Simulation summary

According to B2GP-PLYP-D3(BJ)//ωB97X-D3(BJ), H atom loss from gaseous SiH$_{2}$FBr to form SiHFBr (remark: not checked against measurements) has a bond strength (BDE, 0 K) of 3.85 eV.
At the ωB97M-V//ωB97X-D3(BJ) level, the gas-phase dissociation BCl2(NHtBu) → BCl2 + NHtBu (remark: not checked against measurements) shows a bond strength (BDE, 0 K) of 5.65 eV.
At the ωB97M-V//ωB97X-D3(BJ) level, the gas-phase dissociation MoO2(NEt2) → MoO(NEt2) + O (remark: not checked against measurements) shows a bond strength (BDE, 0 K) of 6.49 eV.
According to CCSD(T)//ωB97X-D3(BJ), F atom loss from gaseous IrOF$_{3}$ to form IrOF$_{2}$ (remark: not checked against measurements; some of this molecule's thresholds have a large triples correction) has a bond strength (BDE, 0 K) of 2.96 eV.
At the PBE0-D3(BJ)//ωB97X-D3(BJ) level, I atom loss from gaseous SnHI$_{3}$ to form SnHI$_{2}$ (remark: not checked against measurements) shows a bond strength (BDE, 0 K) of 2.47 eV.
According to r2SCAN-D4//ωB97X-D3(BJ), the gas-phase dissociation SnCl3I → SnCl3 + I (remark: not checked against measurements) has a bond strength (BDE, 0 K) of 2.33 eV.
At the ωB97M-V//ωB97X-D3(BJ) level, F atom loss from gaseous SiFBrI$_{2}$ to form SiBrI$_{2}$ (remark: not checked against measurements) shows a bond strength (BDE, 0 K) of 6.26 eV.
At the r2SCAN-D4//ωB97X-D3(BJ) level, the gas-phase dissociation PCl2(NHtBu) → PCl2 + NHtBu (remark: not checked against measurements) shows a bond strength (BDE, 0 K) of 3.03 eV.
According to B2GP-PLYP-D3(BJ)//ωB97X-D3(BJ), F atom loss from gaseous TiF$_{2}$Cl to form TiFCl (remark: not checked against measurements) has a bond strength (BDE, 0 K) of 6.22 eV.
According to B2GP-PLYP-D3(BJ)//ωB97X-D3(BJ), the reaction SnH(OH)2(g) → Sn(OH)2(g) + H(g) (remark: not checked against measurements) has a bond strength (BDE, 0 K) of 0.77 eV.
According to PBE0-D3(BJ)//ωB97X-D3(BJ), the gas-phase dissociation BCl3(NMe3) → BCl3 + NMe3 (remark: not checked against measurements) has a bond strength (BDE, 0 K) of 1.29 eV.
At the r2SCAN-D4//ωB97X-D3(BJ) level, the gas-phase dissociation EtCHO → CH2CH2CHO + H (parent molecule: propanal) (remark: not checked against measurements) shows a bond strength (BDE, 0 K) of 4.08 eV.
At the PBE0-D3(BJ)//ωB97X-D3(BJ) level, Cl atom loss from gaseous GeCl(NH$_{2}$) to form Ge(NH$_{2}$) (remark: not checked against measurements) shows a bond strength (BDE, 0 K) of 4.17 eV.
According to B2GP-PLYP-D3(BJ)//ωB97X-D3(BJ), the gas-phase dissociation GaF3(NHMe2) → GaF2(NHMe2) + F (remark: not checked against measurements) has a bond strength (BDE, 0 K) of 5.73 eV.
At the PBE0-D3(BJ)//ωB97X-D3(BJ) level, the gas-phase dissociation InMe(nPr) → InMe + nPr (remark: not checked against measurements) shows a bond strength (BDE, 0 K) of 0.92 eV.
At the r2SCAN-D4//ωB97X-D3(BJ) level, the gas-phase dissociation ZnMe(OH) → ZnMe + OH (remark: not checked against measurements) shows a bond strength (BDE, 0 K) of 4.26 eV.